Simulation summary

Intact adsorbed Mo(NMe2)4 on amorphous HfO₂ bearing 6.7 OH groups per square nanometer (θ = 0.84 nm⁻²) was studied in r2SCAN on r2SCAN+rVV10 geometries (remark: one small patch, and a learned potential made the glass; a lower magnetic state wasn't used; at best metastable, as a reacted form is lower), where its ΔE_vac relative to the adsorbate-free surface equals -0.42 eV. Reacted WF6 (split into F5W (on N) and F (on Si)) on non-crystalline Si₃N₄ with 4.3 F and 4.3 NH terminations per nm² (θ = 0.86 nm⁻²) was studied in r2SCAN on r2SCAN+rVV10 geometries (remark: one small patch, and a learned potential made the glass; the surface is metastable, as it has a lower form; other products may be lower), where its ΔE_vac relative to the adsorbate-free surface equals 0.90 eV.